{"compound": "TaRuAu", "space_group": "I4mm", "system": "(100) surface, 13.2 Å film", "method": "LDA", "electron work function [eV]": 4.43}
{"compound": "CV2", "system": "film with its surfaces parallel to the (110) planes, roughly 7 Å in thickness, outermost V sites occupied by Mo", "method": "TASK", "electron work function [eV]": 2.62}
{"compound": "tetragonal Ti2ZrC3", "space_group": "I4/mmm", "system": "B-on-C substitution (B_C) (next to 2 Ti and 4 Zr), 1 of 15 replaced", "method": "r2SCAN+SOC", "ΔE_sub [eV]": 1.47}
{"compound": "trigonal GaTl2LiF6(11-20) surface", "space_group": "P-3m1", "system": "8.8 Å slab", "method": "HSEsol", "calculated minimum vertical band gap [eV]": 6.067}
{"compound": "Sr2Au4Ga3Al", "space_group": "P-4m2", "method": "HSE06", "DOS near EF (about ±0.4 eV) [states/eV per atom]": 0.377}
{"compound": "trigonal Al2GaP3", "space_group": "P31m", "method": "SCAN+rVV10", "remark": "doubtful: it includes the strain energy of another functional's geometry", "formation energy per atom [eV per atom]": -0.63}
{"compound": "rhombohedral ordered In0.5Ga0.5P(11-20) surface", "space_group": "R-3m", "system": "9.9 Å slab", "method": "r²SCAN", "calculated bandgap [eV]": 0.83, "observed": "In0.5Ga0.5P (phase not stated): band gap 1.83 eV (p-type)"}
{"compound": "Ga3Al5P8", "space_group": "R3m", "method": "r2SCAN+rVV10", "calculated width of the largest electronic gap close to EF [eV]": 1.784, "calculated energy gap between occupied and unoccupied states [eV]": 1.784}
{"compound": "orthorhombic TlGeI3(010) surface", "space_group": "Pnma", "system": "6.5 Å slab", "method": "PBEsol", "IP [eV]": 5.90}
{"compound": "trigonal Ni2SnS3", "space_group": "P-3m1", "method": "LDA", "remark": "doubtful", "magnetic moment per atom [Bohr magnetons per atom]": 0.00}
{"compound": "chalcopyrite AgGaS2", "space_group": "I-42d", "system": "Te substituting for Ag, 25% Te", "method": "r²SCAN", "M_tot per cell [μB]": 1, "maximum spin magnetic moment on a single atom [μB]": 0.377}
{"compound": "monoclinic Pt3S3TeSe2", "space_group": "Cm", "method": "HSE06+D3(BJ)", "mean atomic volume [Å3/atom]": 19.2}
{"compound": "NiNbO4", "space_group": "I41md", "system": "neutral Nb vacancy, 36-atom cell", "method": "r²SCAN", "M_tot per cell [μB]": 7, "maximum spin magnetic moment on a single atom [μB]": 1.028}
{"compound": "Ta5NbRh2", "space_group": "P-4m2", "system": "Ti substituting for Nb, 1 in 4", "method": "r²SCAN", "DOS near EF (about ±0.4 eV) [states/eV per atom]": 0.600}
{"compound": "tetragonal Cu4Ni4Pd(001) surface", "space_group": "I4/mmm", "system": "3.5 Å slab", "method": "r²SCAN", "electron work function [eV]": 4.81}
{"compound": "tetragonal In8FeLa2", "space_group": "P4/mmm", "system": "Mn-on-Fe substitution (Mn_Fe), 1 of 4 replaced", "method": "r²SCAN", "remark": "not the ground state", "ΔE_sub [eV]": -0.50}
{"compound": "D022 Pd3Ta", "system": "Ni-on-Ta substitution (Ni_Ta), 1 of 9 replaced", "method": "HISS", "DOS near EF (about ±0.4 eV) [states/eV per atom]": 0.279, "spin polarization around the Fermi energy [%]": 4.03, "M_tot per cell [μB]": 1.808, "maximum spin magnetic moment on a single atom [μB]": 1.585}
{"compound": "trigonal Zn4Cd4SSe7", "space_group": "P3m1", "system": "neutral Cd vacancy defect (Vac_Cd) (site 4 of 4), calculated in a cell of 48 atoms", "method": "r²SCAN", "remark": "doubtful", "M_tot per cell [μB]": 0.191, "maximum spin magnetic moment on a single atom [μB]": 0.042}
{"compound": "rhombohedral Bi2Se2Te", "space_group": "R3m", "system": "two-dimensional structure, number of layers: 1", "method": "r2SCAN+D4", "remark": "doubtful", "IP [eV]": 5.64}
{"compound": "monoclinic TiHfSe3Te", "space_group": "P21/m", "system": "vanadium-on-Ti substitution, 1 of 4 replaced", "method": "rVV10", "ΔE_sub [eV]": 1.60}
{"compound": "rhombohedral Zn7Hf6(10-11) surface", "space_group": "R-3m", "system": "4.4 Å slab", "method": "r²SCAN", "DOS near EF (about ±0.2 eV) [states/eV per atom]": 0.848}
{"compound": "tetragonal IrTa(001) surface", "space_group": "I41/amd", "system": "10.4 Å slab", "method": "r2SCAN+rVV10", "electron work function [eV]": 4.49}
{"compound": "orthorhombic V2ZnO6(110) surface", "space_group": "Amm2", "system": "7.4 Å slab", "method": "OFR2", "CBM depth below vacuum [eV]": 5.37}
{"compound": "hexagonal IrV2C", "space_group": "P63/mmc", "method": "r²SCAN", "mean atomic volume [Å3/atom]": 11.4}
{"compound": "tetragonal GdOCl(100) surface", "space_group": "P4/nmm", "system": "9.7 Å slab", "method": "r²SCAN", "maximum spin magnetic moment on a single atom [μB]": 6.924}
{"compound": "rhombohedral Bi2Sb2Te3(11-20) surface", "space_group": "R-3m", "system": "8.7 Å slab", "method": "PBEsol", "IP [eV]": 4.33}
{"compound": "K2ICl", "space_group": "P4/mmm", "method": "r²SCAN", "Hill shear modulus [GPa]": 7.81, "Young's modulus E in the Hill approximation [GPa]": 19.85, "energy relative to the composition-weighted average of KCl and KI in their Fm-3m forms [meV/atom]": 55.96, "Poisson's ratio from the Hill-averaged bulk and shear moduli": 0.270, "aggregate compressional wave velocity VP [km/s]": 3.103, "speed of sound (shear waves, polycrystal) [km/s]": 1.741}
{"compound": "MgFe2", "space_group": "P63/mmc", "system": "(10-10) surface, 4.1 Å film", "method": "HSE06", "remark": "doubtful: it includes the strain energy of another functional's geometry", "specific surface energy [J/m²]": 1.23}
{"compound": "orthorhombic VTa4Si", "space_group": "Amm2", "method": "r²SCAN", "theoretical density [g/cm3]": 13.50, "mean distance to the closest neighbouring atom [Å]": 2.729, "lattice constant a [Å]": 3.414, "b-axis lattice constant [Å]": 4.391, "cell parameter along the c axis [Å]": 13.17, "avg. distance from V to its 8 NNs [Å]": 2.763}
{"compound": "monoclinic V2NiSe6", "space_group": "C2/m", "system": "S-on-Se substitution (S_Se) (site 2 of 3), 1 of 18 replaced", "method": "BEEF-vdW", "remark": "doubtful: it includes the strain energy of another functional's geometry", "ΔE_sub [eV]": -0.33}
{"compound": "tetragonal CoNdSb2(100) surface", "space_group": "P4/nmm", "system": "4.3 Å slab", "method": "vdW-DF2", "DOS near EF (about ±0.2 eV) [states/eV per atom]": 1.150, "maximum spin magnetic moment on a single atom [μB]": 3.032}
{"compound": "monoclinic Hg2MgTe3(010) surface", "space_group": "Cc", "system": "6.9 Å slab", "method": "PBEsol", "calculated minimum vertical band gap [eV]": 1.192}